According to optB88-vdW//rev-vdW-DF2, Al(CH3CH(CH2)CH3)(iPr-amd) adsorbed on Al/Ni-terminated NiAl(110) (iPr-amd: N,N'-diisopropylacetamidinate) (remark: the same calculation in rev-vdW-DF2 missed its lab check) has a ΔE_f [Al(s), CH4(g), NH3(g), H2(g) reference] of 5.99 eV.

According to rev-vdW-DF2//r2SCAN+rVV10, the etch step *AlH + *H → AlH2(g) (the Al is an adatom, and takes H from the terrace) on Al(111) with 3.6 H per nm² on its terrace (1.10 nm² cell) (remark: not checked against measurements) has an activation energy from the initial state of 0.14 eV and a reverse barrier height referenced to the adsorbed products of 0.68 eV.

At the PBE0-D3(BJ) level, the gas-phase reaction Ir(acac)(CO)2 + H2 → IrH(CO)2 + Hacac (acac: acetylacetonato) (remark: not checked against measurements; the saddle lies below the separated products; oxidative addition wasn't searched) shows a one-step enthalpic barrier at 298 K, measured from the isolated reactants of 121.7 kJ mol⁻¹ and an activation entropy at 298 K and 1 bar for a single step, relative to separated reactants of -99 J/(mol K).

According to transition-state theory on ωB97M-V//r2SCAN+rVV10, the reaction HfCl4 → HfCl3* + Cl* at a full inhibitor layer of (dimethylamino)trimethylsilane (bound by SiMe3(NMe2) + H* → SiC3H9* + C2H7N; 2.5 per nm²), less one molecule per cell, on a-HfO2 with a surface OH coverage of 6.7 per nm² (1.19 nm² supercell, gas pressure 10 Pa) (remark: not checked against measurements; an unconfirmed saddle; in the adsorbed product the ligand only bridges to the surface; one patch of a glass that a learned potential made; the product can fall back, so it assumes a further step that takes 1 s; with estimated vibrations) has a log10(net TOF / s⁻¹) at 150 °C, without competing reactions of -2.8, a log10(net TOF / s⁻¹) at 250 °C, without competing reactions of -2.1 and a log10(net TOF / s⁻¹) at 350 °C, without competing reactions of -1.6.

At the a mean-field microkinetic model on optB88-vdW//rev-vdW-DF2 (worse than guessing on published processes) level, thermal ALD of CuAl2 on Al-terminated θ-CuAl2(001) from Cu(P(CH3)3)Cp, then AlCl3, then H2 (doses: 10 Pa for 2 s then 100 Pa for 10 s then 100 Pa for 10 s, with 5 s purges) (remark: this model missed its lab check; the precursor already loosens a ligand as it lands; the model has no sink for the precursor's carbon, so any that stays limits growth; some by-products' volatility is assumed; saturation is unsure, as dense layers rebuild the surface; no growth of CuAl2, with solid C favoured; that may be false, as this functional puts deposition too far uphill) shows a net Al loading per cycle at T = 200 °C of 0.00 atoms/nm², a net Cu loading per cycle at T = 200 °C of 0.042 atoms/nm², a net Al loading per cycle at T = 300 °C of 0.00 atoms/nm² and a net Cu loading per cycle at T = 300 °C of 0.046 atoms/nm².

At the PBEsol (partly with r2SCAN force constants) + T-matrix and Boltzmann transport level, Cd on Zn's site in ZnTe (space group F-43m) (neutral, 1e20 defects/cm³, 300 K, relaxation-time approximation) (remark: the same calculation in r2SCAN missed its lab check; a lower structure may have been missed; this charge state may not be the stable one) shows a frequency below which phonons contribute 50% of κ_L of 0.88 THz and a MFP below which phonons contribute 50% of the lattice thermal conductivity of 530 nm.

At the r²SCAN level, a Ga atom (bonded to 4 O at 1.82 to 1.85 Å) in low-density amorphous structure of InGaZnO4 at 5.53 grams per cubic centimetre (melt-quench model no. 3, without defects) (remark: such values missed their lab check; a learned potential made the glass) shows a ⁷¹Ga quadrupolar coupling constant C_Q of 11.5 MHz and an electric field gradient asymmetry parameter of 0.75.

According to rev-vdW-DF2, NH3* + F* → NH2* + HF* on Si-terminated NbSi2(10-12) (remark: not checked against measurements) has a ΔE of reaction with adsorbates at infinite separation of 0.67 eV.

According to PBEsol ΔSCF on r2SCAN geometries, Ge on Si's site next to In on Si's site in diamond cubic Si (space group Fd-3m) (charge -1, atom: Ge with 3 Si at 2.37 Å and 1 In at 2.55 Å, part of the defect) (remark: such values missed their lab check; one k-point can split like atoms by about 0.3 eV) has a Ge 2p core-level shift with respect to Ge_Si in the 0 charge state of -0.68 eV.

According to rev-vdW-DF2, an adlayer of SiH3 on W(110) (1.14 nm² cell) has a φ (coverage 0.9 nm⁻²) of 4.88 eV, an average Bader charge per adsorbate at a coverage of 0.9 nm⁻² of -0.51 e, a φ (coverage 3.5 nm⁻²) of 4.49 eV, an average Bader charge per adsorbate at a coverage of 3.5 nm⁻² of -0.56 e, a φ (coverage 4.4 nm⁻²) of 4.45 eV and an average Bader charge per adsorbate at a coverage of 4.4 nm⁻² of -0.48 e.

According to r2SCAN+rVV10, zincblende AlN doped with O on 12.5% of anion sites and compensated by vacancies on 4.17% of cation sites (Al46N42O6 supercell, cell shape and volume relaxed to zero stress) (remark: not checked against measurements) has an energy relative to the wurtzite phase of 50.8 meV per formula unit.

According to binary-encounter-Bethe (BEB) theory on Hartree-Fock orbitals with an ωB97M-V threshold, gaseous WClBr2 (name: dibromochlorotungsten) (remark: not checked against measurements; Hartree-Fock's electronic state may differ from DFT's) has an ionization rate constant K_iz for Maxwellian electrons at T_e = 2 eV of 4.1e-16 m³/s, an ionization rate constant K_iz for Maxwellian electrons at T_e = 3 eV of 3.4e-15 m³/s, an ionization rate constant K_iz for Maxwellian electrons at T_e = 5 eV of 2.2e-14 m³/s and an ionization rate constant K_iz for Maxwellian electrons at T_e = 10 eV of 1.1e-13 m³/s.

At the DFT-LDA level, orthorhombic Pca2_1 Hf0.5Zr0.5O2 with Gd and Ce on 6.25% and 3.12% of the cation sites and compensating V_O on 1.56% of the O sites (fully relaxed, one Zr15Hf14Gd2CeO63 SQS, uniform switching through the tetragonal P4_2/nmc structure) (remark: the same calculation in r2SCAN+rVV10 missed its lab check; real films switch at far lower fields) shows an E_c,int from the path's maximum slope, forward direction of 8.9 MV/cm and an E_c (intrinsic, max. path slope, backward) of 4.8 MV/cm.

At the scalar-relativistic r2SCAN level, a neutral Al atom interacting with a neutral W atom in vacuum (lowest-energy electronic solution found, interaction potential in units of the bare nucleus–nucleus Coulomb energy) (remark: not checked against measurements) shows an interatomic screening function at 0.25 Å separation of 0.164, an interatomic screening function at 0.3 Å separation of 0.125, an interatomic screening function at 0.35 Å separation of 0.0972, an interatomic screening function at 0.4 Å separation of 0.0773, an interatomic screening function at 0.45 Å separation of 0.0621 and an interatomic screening function at 0.5 Å separation of 0.0499.

According to PBEsol on r2SCAN geometries, Re substituting for Au at the unstable stacking fault for 1/6[11-2] slip on (111) in Au (space group Fm-3m, #225) (remark: not checked against measurements; this method finds another magnetic state) has a ΔE_seg (site adjacent to the fault plane, nearest position, negative = segregation favored) of 0.179 eV and a ΔE_seg (most favorable site near the fault, negative = segregation favored) of 0.012 eV.

At the r2SCAN + transition-state theory with a kT/h prefactor level, O vacancy in the vicinity of the a-Al2O3/a-HfO2 interface (1.9 Å into the amorphous HfO2 from interface 1, total charge +2, reaction: H in the O vacancy + H on a nearby anion → the vacancy + H2) (remark: one path at one site in one model; not checked against measurements) shows a zero-point-corrected log10 of the reverse reaction rate in s⁻¹ at 125 °C of -17.1 and a zero-point-corrected log10 of the reverse reaction rate in s⁻¹ at 400 °C of -4.6.

According to B2GP-PLYP-D3(BJ)//ωB97X-D3(BJ), the gas-phase dissociative electron attachment e⁻ + Se(SiMe3)F → SeF⁻ + SiMe3 (remark: not checked against measurements) has a thermodynamic energy threshold E_thr at 0 K of 1.15 eV.

At the GGA-PBEsol level, anatase TiO2 with 1 Ba for Ti and 2 Ta for Ti in 16 formula units (lowest arrangement found, stress-free, space group P1, the ideal anatase cell's axes a ≤ b) (remark: not checked against measurements) shows a cell length a of 3.787 Å, a unit-cell dimension b of 3.798 Å, a c-axis length of 10.238 Å, a V/f.u. of 36.81 Å3 and a largest deviation of α, β or γ from 90° of 0.9 °.

According to transition-state theory on PBE0-D3(BJ) on r2SCAN+rVV10 geometries, one Ar atom in FSG (SiOF) with 7 at.% F (modeled as Si36F8O68) (remark: not checked against measurements; the glass is a bond-switching model; may hold only below about 10^5 Pa; uncertain by an order of magnitude or more; a real film may be far more permeable) has a common logarithm of the infinite-dilution permeability in mol m⁻¹ s⁻¹ Pa⁻¹ at T = 25 °C (median of 5 supercells) of -27.2.

According to scalar-relativistic r2SCAN, an isolated pair of neutral Sb atoms (lowest electronic state found, spin-unrestricted) has a number of spin-up minus spin-down electrons with the atoms 1.4 Å apart of 0.00, a number of spin-up minus spin-down electrons with the atoms 1.5 Å apart of 0.00, a number of spin-up minus spin-down electrons with the atoms 1.6 Å apart of 0.00, a number of spin-up minus spin-down electrons with the atoms 1.8 Å apart of 0.00, a number of spin-up minus spin-down electrons with the atoms 2 Å apart of 0.00 and a number of spin-up minus spin-down electrons with the atoms 2.2 Å apart of 0.00.

According to LAK on r2SCAN geometries, an O atom (bonded to 3 In at 2.03 to 2.23 Å) in In-Ga-Zn oxide (amorphous, 5:1:6 metal atomic ratio) (melt-quench model no. 2, without defects) (remark: such values missed their lab check; a learned potential made the glass) has a ¹⁷O C_Q of 5.00 MHz.

At the DD-PBE0 on HSE06 geometries level, interstitial H next to interstitial O in α-Al2O3 (space group R-3c) (charge 0, spin 1/2, about C1 symmetry, nucleus: Al with 6 O at 1.84 to 2.06 Å, 1.89 Å from the atom with the most spin) (remark: this charge is never the stable one) shows a ∫(ρ↑ − ρ↓) dV over the atom's Voronoi cell of -0.006 electrons.

At the HSE06 on r2SCAN geometries level, an O atom (bonded to 3 In and 1 Ga; 2.74 Å from the defect) at an O vacancy holding two H (charge 0; as two H on metals; the missing O was bonded to 3 In and 1 Zn; nearest metals In at 2.0 Å, In at 2.2 Å, In at 2.3 Å, Zn at 3.1 Å and Ga at 3.6 Å) in In-Ga-Zn oxide (amorphous, 2:1:1 metal atomic ratio) (remark: such values missed their lab check; a learned potential made the glass) shows a ¹⁷O C_Q of 2.53 MHz.

According to scalar-relativistic r2SCAN, a neutral Al atom interacting with a neutral Hf atom in vacuum (minimum-energy electronic state among those found) has an energy of the next electron configuration found above the lowest at 0.25 Å separation of 0.28 eV, an energy of the next electron configuration found above the lowest at 0.3 Å separation of 0.06 eV, an energy of the next electron configuration found above the lowest at 0.35 Å separation of 0.56 eV, an energy of the next electron configuration found above the lowest at 0.6 Å separation of 0.07 eV, an energy of the next electron configuration found above the lowest at 0.7 Å separation of 0.96 eV and an energy of the next electron configuration found above the lowest at 0.8 Å separation of 0.02 eV.